Calculated properties

tetragonal zirconium oxide, +2% biaxial strain in the (001) plane, other dimensions held; vdW-DF-cx; strain energy Es: 15.52 meV per atom; average in-plane normal stress (+ tensile, − compressive): 10.81 GPa
IrO2 (space group Pa-3), +2% biaxial strain in the (111) plane; PET-OMat-S (machine-learned potential); strain energy Es: 12.52 meV per atom; average in-plane normal stress (+ tensile, − compressive): 9.798 GPa
MgZn5O6 (space group Cm), +0.8% biaxial strain in the (001) plane; MACE-MPA-0 (machine-learned potential); strain energy Es: 1.025 meV per atom; average in-plane normal stress (+ tensile, − compressive): 1.639 GPa
Na2PtH6 (space group Fm-3m), +3% biaxial strain in the (001) plane, other dimensions held; PET-OMat-S+D3(BJ) (machine-learned potential); strain energy Es: 3.464 meV per atom; average in-plane normal stress (+ tensile, − compressive): 1.698 GPa
Y2O3 (space group R-3c), +1.5% biaxial strain in the (0001) plane; PET-OMAD-S (machine-learned potential); strain energy Es: 6.976 meV per atom; average in-plane normal stress (+ tensile, − compressive): 4.928 GPa
ordered Cd0.5Zn0.5S (space group P3m1), +3% biaxial strain in the (0001) plane; Stillinger-Weber (force field); strain energy Es: 18.55 meV per atom; average in-plane normal stress (+ tensile, − compressive): 4.349 GPa
ordered Sn0.75Si0.25O2 (space group C2/m), -1% biaxial strain in the (001) plane; rigid-ion Morse (force field); strain energy Es: 2.543 meV per atom; average in-plane normal stress (+ tensile, − compressive): -3.746 GPa
Mg4MnO5 (space group I4/mmm), -1% biaxial strain in the (001) plane; MACE-MPA-0 (machine-learned potential); strain energy Es: 1.652 meV per atom; average in-plane normal stress (+ tensile, − compressive): -2.678 GPa
CdZn2O3 (space group P6_3mc), +2.4% uniaxial strain along [0001], other dimensions held; DFT (PBEsol); strain energy Es: 4.878 meV per atom; uniaxial normal stress (compression negative): 5.005 GPa
orthorhombic calcium hafnium oxide, +1.5% biaxial strain in the (100) plane; PW91 (remark: doubtful: it includes the strain energy of another functional's geometry); strain energy Es: -10.56 meV per atom
SnSi5 (space group P3m1), +1.2% biaxial strain in the (0001) plane; TPSS; strain energy Es: 3.617 meV per atom; average in-plane normal stress (+ tensile, − compressive): 2.153 GPa
ordered SnS1.25Se0.75 (space group P3m1), -4.5% biaxial strain in the (0001) plane, other dimensions held; MACE-MPA-0+D3(BJ) (machine-learned potential); strain energy Es: 53.09 meV per atom; average in-plane normal stress (+ tensile, − compressive): -8.816 GPa
alpha-cristobalite SiO2 (space group P41212), -1.5% uniaxial strain along [001]; DFT (PBE); strain energy Es: 0.805 meV per atom; uniaxial normal stress (compression negative): -0.684 GPa
ZrNb2MoN4 (space group Cm), +3% biaxial strain in the (100) plane; PET-OMat-S (machine-learned potential); strain energy Es: 25.59 meV per atom; average in-plane normal stress (+ tensile, − compressive): 11.16 GPa
ordered Sn0.5Ge0.5Te (space group Cm), +1.5% biaxial strain in the (001) plane; DFT (PBE); strain energy Es: 2.049 meV per atom; average in-plane normal stress (+ tensile, − compressive): 0.693 GPa
ordered Ga0.8Al0.2As0.8Sb0.2 (space group Imm2), -3.6% uniaxial strain along [001], other dimensions held; PBE+D4; strain energy Es: 9.825 meV per atom; uniaxial normal stress (compression negative): -3.717 GPa
Mn2FePtNi12 (space group Pmmm), +1% biaxial strain in the (010) plane; MACE-MPA-0 (machine-learned potential); strain energy Es: 1.739 meV per atom; average in-plane normal stress (+ tensile, − compressive): 2.348 GPa
BiCuSeO (space group P4/nmm), -3% biaxial strain in the (110) plane; DFT (PBEsol); strain energy Es: 14.80 meV per atom; average in-plane normal stress (+ tensile, − compressive): -4.727 GPa
GeSi3O8 (space group C2/m), +2% biaxial strain in the (010) plane, other dimensions held; PET-MAD-S 1.6 (machine-learned potential); strain energy Es: 10.83 meV per atom; average in-plane normal stress (+ tensile, − compressive): 9.926 GPa
Sn2GeSiO8 (space group Pm), -1.5% biaxial strain in the (001) plane; rigid-ion Morse (force field); strain energy Es: 5.659 meV per atom; average in-plane normal stress (+ tensile, − compressive): -5.905 GPa
MgGeN2 (space group P3m1), +1.6% uniaxial strain along [0001], other dimensions held; r2SCAN+D3(BJ); strain energy Es: 2.634 meV per atom; uniaxial normal stress (compression negative): 4.654 GPa
NbZrO4 (space group P4/mmm), +2.4% uniaxial strain along [110]; MACE-MPA-0 (machine-learned potential); strain energy Es: 8.760 meV per atom; uniaxial normal stress (compression negative): 10.52 GPa
HfZrS4 (space group P-3m1), +4.5% biaxial strain in the (0001) plane, other dimensions held; DFT-LDA; strain energy Es: 43.80 meV per atom; average in-plane normal stress (+ tensile, − compressive): 6.865 GPa
ordered Mg0.5Cd0.25Zn0.25O (space group P4mm), +0.8% uniaxial strain along [110]; PW91; strain energy Es: 0.346 meV per atom; uniaxial normal stress (compression negative): 1.268 GPa
MgBi2TiO6 (space group R-3), +3% biaxial strain in the (0001) plane; DFT (PBEsol); strain energy Es: 16.53 meV per atom; average in-plane normal stress (+ tensile, − compressive): 7.209 GPa
ordered Cs0.5Rb0.5 (space group P4/mmm), -3.6% biaxial strain in the (001) plane; optB86b-vdW (remark: doubtful); strain energy Es: 0.853 meV per atom
ordered Si2.25Ge0.75N4 (space group P1), -1.5% biaxial strain in the (100) plane, other dimensions held; DFT (r2SCAN); strain energy Es: 8.516 meV per atom; average in-plane normal stress (+ tensile, − compressive): -8.566 GPa
GeSi2O6 (space group C222), +1.6% uniaxial strain along [100], other dimensions held; rigid-ion Morse (force field); strain energy Es: 2.206 meV per atom; uniaxial normal stress (compression negative): 2.951 GPa
GeSi2 (space group P3m1), -1% uniaxial strain along [0001]; PET-OMat-S (machine-learned potential); strain energy Es: 1.034 meV per atom; uniaxial normal stress (compression negative): -1.578 GPa
In2GaAl3N6 (space group Cm), -1.6% uniaxial strain along [010]; MACE-MPA-0 (machine-learned potential); strain energy Es: 2.435 meV per atom; uniaxial normal stress (compression negative): -3.965 GPa
ordered Ge0.25Si0.75 (space group R3m), -0.75% biaxial strain in the (0001) plane; DFT-LDA; strain energy Es: 1.564 meV per atom; average in-plane normal stress (+ tensile, − compressive): -1.684 GPa
ordered Sn1.5Ge1.5N4 (space group Pm), +2% biaxial strain in the (001) plane; DFT (PBEsol); strain energy Es: 6.311 meV per atom; average in-plane normal stress (+ tensile, − compressive): 3.615 GPa